| Formula | Space group | Case | Functional | Surface formation energy [J m⁻²] |
|---|---|---|---|---|
| D019 WIr3 | P63/mmc | (20-21) surface | DFT (r2SCAN) | 3.2 |